[r2SCAN molecular dynamics] (0001) facet of a graphite crystal, one impact of a neutral 14 eV Ar atom, incident at 45° from the normal, on a line that passes 1.42 Å from C at the top and 0.43 Å from C at the top, slab at 0 K, depths below the host's highest atom, negative above it (remark: one trajectory, not a mean): distance between the projectile and the closest atom at time 47.4 fs = 2.38 angstrom, distance between the projectile and the closest atom at time 59.7 fs = 2.73 angstrom, distance between the projectile and the closest atom at time 71.8 fs = 2.82 angstrom, distance between the projectile and the closest atom at time 83.9 fs = 3.18 angstrom, distance between the projectile and the closest atom at time 107.9 fs = 3.69 angstrom, distance between the projectile and the closest atom at time 119.9 fs = 3.83 angstrom
[r2SCAN molecular dynamics] bare W(100), one impact of a neutral 8 eV He atom, incident along the normal, on a line that passes 1.87 Å from W at the top and 1.94 Å from W at the top, slab at 0 K, depths below the host's highest atom, negative above it (remark: one trajectory, not a mean): distance between the projectile and the closest atom at time 0.7 fs = 3.51 angstrom, distance between the projectile and the closest atom at time 4 fs = 2.98 angstrom, distance between the projectile and the closest atom at time 7.4 fs = 2.51 angstrom, distance between the projectile and the closest atom at time 11 fs = 2.14 angstrom, distance between the projectile and the closest atom at time 15.1 fs = 1.92 angstrom, distance between the projectile and the closest atom at time 21.1 fs = 1.36 angstrom
[r2SCAN molecular dynamics] Si(100)-2×1 fully covered by F-Si-Si-F dimers, one impact of a neutral 50 eV Ar atom, incident along the normal, on a line that passes 1.31 Å from Si 2.5 Å below the top and 0.63 Å from Si 3.9 Å below the top, slab at 0 K, depths below the host's highest atom, negative above it (remark: one trajectory, not a mean): distance between the projectile and the closest atom at time 26.2 fs = 2.66 angstrom, distance between the projectile and the closest atom at time 30.5 fs = 2.28 angstrom, distance between the projectile and the closest atom at time 48 fs = 1.44 angstrom, distance between the projectile and the closest atom at time 56 fs = 2.02 angstrom, distance between the projectile and the closest atom at time 221 fs = 2.75 angstrom, distance between the projectile and the closest atom at time 326 fs = 2.46 angstrom
[r2SCAN molecular dynamics] bare monoclinic HfO2(-111), one impact of a neutral 35 eV Ar atom, incident along the normal, aimed at a point 0.1 Å from the highest atom, which is O, on a line that passes 0.10 Å from O at the top and 1.82 Å from Hf 0.9 Å below the top, slab at 0 K, depths below the host's highest atom, negative above it (remark: one trajectory, not a mean): distance between the projectile and the closest atom at time 57.4 fs = 2.52 angstrom, distance between the projectile and the closest atom at time 98 fs = 2.89 angstrom, distance between the projectile and the closest atom at time 137.3 fs = 2.99 angstrom, distance between the projectile and the closest atom at time 171 fs = 3.43 angstrom, distance between the projectile and the closest atom at time 205.6 fs = 3.78 angstrom